Computed values

Se<sub>6</sub>Sn<sub>2</sub>Zr in R-3 (-1.2% (0001) biaxial strain) was studied in HSE06+D3(BJ), where its volume equals 24.4 Å³ per atom.